We ran binary-encounter-Bethe (BEB) theory on G0W0 levels//ωB97X-D3(BJ) on gaseous Sn(iPr)(NMe2)3 (name: tris(dimethylamido)(isopropyl)tin) (remark: not checked against measurements) and found that its 8 eV total electron ionisation (EI) cross-section is 0.0675 Å², its 10 eV total electron ionisation (EI) cross-section is 1.10 Å², its 12 eV total electron ionisation (EI) cross-section is 2.60 Å², its 15 eV total electron ionisation (EI) cross-section is 6.37 Å², its 20 eV total electron ionisation (EI) cross-section is 15.3 Å² and its 30 eV total electron ionisation (EI) cross-section is 28.0 Å².